First-principles data

HSE06 run on monoclinic ZrO2 (P21/c), zirconium-site beryllium (remark: this charge state isn't settled) finished: magnitude of the Be displacement from its lattice site for defect charge +2 = 1.12 Å